Computed values

We ran HSE06 hybrid DFT on indium on the aluminum site near the interface of a-Al<sub>2</sub>O<sub>3</sub> on a-InGa<sub>3</sub>Zn<sub>2</sub>O<sub>8</sub> (within a-Al<sub>2</sub>O<sub>3</sub>, 1.4 Å beyond interface 1, first shell of 4 O) (remark: one site in one model) and found that its net spin magnetic moment in charge state 0 is 0.00 μB, its minimum bond length at the In atom (In–O bond), charge state 0 is 2.007 Å and its q<sub>IAO</sub>(In), charge state 0 is 1.33 e.
We ran HSE06 hybrid DFT on aluminum on the indium site near the interface of a-Al<sub>2</sub>O<sub>3</sub> on a-In<sub>3</sub>GaZn<sub>2</sub>O<sub>8</sub> (within a-In<sub>3</sub>GaZn<sub>2</sub>O<sub>8</sub>, 2.3 Å beyond interface 1, first shell of 5 O) (remark: one site in one model) and found that its net spin magnetic moment in charge state +2 is 0.00 μB, its minimum bond length at the Al atom (Al–O bond), charge state +2 is 1.705 Å and its q<sub>IAO</sub>(Al), charge state +2 is 1.26 e.
We ran HSE06 hybrid DFT on a V_N–O pair near the SiO<sub>2</sub>/GaN(1-100) heterointerface (distance from interface 1 into the GaN: 0.5 Å) (remark: one site in one model) and found that its net spin magnetic moment in charge state +1 is 0.00 μB, its minimum bond length at the O atom (O–Si bond), charge state +1 is 1.788 Å and its q<sub>IAO</sub>(O), charge state +1 is -0.75 e.
When a Si dangling bond (backed by two C and one N) with B in place of the Si near the interface of nitrided SiO2 on 4H-SiC(11-20) (0.7 Å into the 4H-SiC from interface 2) is calculated with HSE06 hybrid DFT (remark: one site in one model), the net spin magnetic moment in charge state +1 is 1 μB, the minimum bond length at the B atom (B–N bond), charge state +1 is 1.351 Å, the q<sub>IAO</sub>(B), charge state +1 is 0.41 e and the Hirshfeld spin moment of the C atom carrying the most spin, charge state +1 is 0.60 μB.
We ran HSE06 hybrid DFT on an O vacancy near the interface of amorphous Al<sub>2</sub>O<sub>3</sub> on the (001) surface of bixbyite In<sub>2</sub>O<sub>3</sub> (within a-Al<sub>2</sub>O<sub>3</sub>, 3.0 Å beyond interface 1, first shell of 3 Al) (remark: one site in one model) and found that its net spin magnetic moment in charge state +2 is 0.00 μB and its minimum Al–Al distance across the vacancy (q = +2) is 3.04 Å.
We ran HSE06 hybrid DFT on an extra carbon atom in an interstitial position near the Al<sub>2</sub>O<sub>3</sub>/SiC(0001) boundary (4H polytype) (2.8 Å into the amorphous Al2O3 from interface 1, the Si face, (0001), of 4H-SiC against Al2O3, bonded to 1 Al + 2 O at charge +2, bonded to 2 Al + 1 H + 1 O at charge -2) (remark: one site in one model; its depth differs with its charge) and found that its net spin magnetic moment in charge state +2 is 0.00 μB, its minimum bond length at the C atom (C–O bond), charge state +2 is 1.277 Å and its q<sub>IAO</sub>(C), charge state +2 is 0.30 e.
We ran HSE06 hybrid DFT on interstitial H near the Ge(001)/Al<sub>2</sub>O<sub>3</sub> interface (lower Ge(001)/Al<sub>2</sub>O<sub>3</sub> interface 2, 6.8 Å into the Ge, charge +1 bonded to 2 Ge, charge -1 bonded to 1 Ge) (remark: one site in one model) and found that its net spin magnetic moment in charge state -1 is 0.00 μB, its minimum bond length at the H atom (H–Ge bond), charge state -1 is 1.671 Å and its q<sub>IAO</sub>(H), charge state -1 is -0.17 e.
When aluminum on the hafnium site near the interface of a-HfO<sub>2</sub> on a-Al<sub>2</sub>O<sub>3</sub> (within a-HfO<sub>2</sub>, 1.1 Å beyond interface 2, first shell of 6 O) is calculated with HSE06 hybrid DFT (remark: one site in one model), the net spin magnetic moment in charge state 0 is 1 μB, the minimum bond length at the Al atom (Al–O bond), charge state 0 is 1.869 Å, the q<sub>IAO</sub>(Al), charge state 0 is 1.19 e and the Hirshfeld spin moment of the O atom carrying the most spin, charge state 0 is 0.68 μB.